Simulation summary

[LDA] As8Se3 (R-3m), S substituting for Se (6-fold site), 1 in 12 (remark: doubtful: it includes the strain energy of another functional's geometry): substitution energy = -0.15 eV
[r2SCAN] Cd₂S₂Te₃Zn₃ (Cm, no. 8), Ga dopant on a Cd site (Ga_Cd) (next to 4 Te), 1 in 6: substitution energy = 0.80 eV
[LDA] B2 PdAl (Pm-3m), Fe substituting for Pd, 1 in 16 (remark: doubtful: it includes the strain energy of another functional's geometry): substitution energy = 1.12 eV
[HSE06] Hf₃N₈Sc₄Ta (R3̄m, no. 166), S dopant on a N site (S_N) (next to 3 Hf and 3 Sc), 1 in 16: substitution energy = 2.80 eV
[r²SCAN+rVV10] orthorhombic lanthanum yttrium oxide, Lu dopant on an Y site (Lu_Y), 1 in 8: substitution energy = -0.09 eV
[MACE-MPA-0 (machine-learned potential)] AlCo₂Si₂ (P3̄m1, no. 164), Sn dopant on a Co site (Sn_Co), 1 in 12: substitution energy = 4.21 eV
[PET-OMat-S (machine-learned potential)] A15 GeMo₃, Hf dopant on a Mo site (Hf_Mo), 1 in 24: substitution energy = -0.20 eV
[r2SCAN] strontium dialuminate (C2/c, no. 15), Au dopant on an Al site (Au_Al) (site 1 of 2), 1 in 8: substitution energy = 9.59 eV
[GAM] BaGaMg (P4/nmm, no. 129), Ag dopant on a Mg site (Ag_Mg), 1 in 8: substitution energy = 0.17 eV
[r²SCAN+D3(BJ)] Ba₂LaO₉Ti₃ (P2/m, no. 10), Nb dopant on a Ti site (Nb_Ti) (site 2 of 2), 1 in 6: substitution energy = 1.84 eV
[PBEsol] AgAlO₄Zn₂ (I4̄2m, no. 121), Cl dopant on an O site (Cl_O), 1 in 20 (remark: doubtful): substitution energy = 2.00 eV
[SevenNet-0+D3(BJ) (machine-learned potential)] InN₆Sc₂Y₃ (Cm, no. 8), P dopant on a N site (P_N) (next to 2 In, 3 Sc and 1 Y), 1 in 12: substitution energy = 1.78 eV
[PBEsol] Ge₃Ru₂ (P4̄c2, no. 116), W dopant on a Ru site (W_Ru) (site 1 of 3), 1 in 16: substitution energy = 2.59 eV
[r²SCAN+D3(BJ)-ATM] chalcopyrite zinc silicon arsenide, Ru dopant on a Si site (Ru_Si), 1 in 8 (remark: doubtful: it includes the strain energy of another functional's geometry): substitution energy = 1.31 eV
[PBEsol] GeS2 (I-42d), Au substituting for Ge, 1 in 10: substitution energy = 3.07 eV
[PET-MAD-S 1.6 (machine-learned potential)] FrKCl2 (R-3m), Rb substituting for K, 1 in 7: substitution energy = -0.01 eV
[MACE-MPA-0 (machine-learned potential)] Al₅RuTi (P4/mmm, no. 123), Zr dopant on a Ti site (Zr_Ti), 1 in 4: substitution energy = -0.39 eV
[SCAN] CdGaSbTe (R3m, no. 160), Sn dopant on a Ga site (Sn_Ga), 1 in 7 (remark: doubtful: it includes the strain energy of another functional's geometry): substitution energy = 0.83 eV
[r2SCAN] orthorhombic LaGaO3 (Pnma), Y substituting for La, 1 in 8: substitution energy = 0.16 eV
[r2SCAN] WTi2O6 (C222), Nb substituting for W, 1 in 4 (remark: doubtful): substitution energy = -2.95 eV
[N12] AgIn₂Nb (P4/mmm, no. 123), Li dopant on an Ag site (Li_Ag), 1 in 8 (remark: doubtful: it includes the strain energy of another functional's geometry): substitution energy = -0.25 eV
[BLYP] Pb₇SSe₂Te₄ (P1, no. 1), Bi dopant on a Te site (Bi_Te) (site 4 of 4), 1 in 8 (remark: doubtful: it includes the strain energy of another functional's geometry): substitution energy = 1.70 eV
[PET-OMAD-S (machine-learned potential)] GaMgPt₅ (P4/mmm, no. 123), Al dopant on a Ga site (Al_Ga), 1 in 4: substitution energy = -0.65 eV
[HSE06] Mn6IrCo (P-6m2), Zn substituting for Co, 1 in 6: substitution energy = -1.03 eV
[PBEsol] M'-type gadolinium tantalate, Cd dopant on a Gd site (Cd_Gd), 1 in 4: substitution energy = 8.71 eV
[r2SCAN] AgAl₇ (Fm3̄m, no. 225), Li dopant on an Ag site (Li_Ag), 1 in 4: substitution energy = -0.38 eV
[PBEsol] scandium digermanide (C2/c, no. 15), Si dopant on a Ge site (Si_Ge) (site 2 of 3), 1 in 32: substitution energy = 0.11 eV
[LDA] hexagonal tungsten carbide, Au dopant on a W site (Au_W), 1 in 18 (remark: doubtful: it includes the strain energy of another functional's geometry): substitution energy = 5.68 eV
[PET-MAD-S 1.6 (machine-learned potential)] Ca2Zn3Ga4Si (C222), In substituting for Ga (site 2 of 3), 1 in 12: substitution energy = 0.20 eV
[PET-OMat-S (machine-learned potential)] La₂PbPd₂ (P4/mbm, no. 127), Au dopant on a Pd site (Au_Pd), 1 in 12: substitution energy = -0.01 eV
[LDA] cotunnite HfO2 (Pnma), Pb substituting for Hf, 1 in 8 (remark: doubtful: it includes the strain energy of another functional's geometry): substitution energy = 8.88 eV
[vdW-DF-cx] Pb2Bi2S3Po2 (P-3m1), Se substituting for Po, 1 in 8 (remark: doubtful: it includes the strain energy of another functional's geometry): substitution energy = -0.41 eV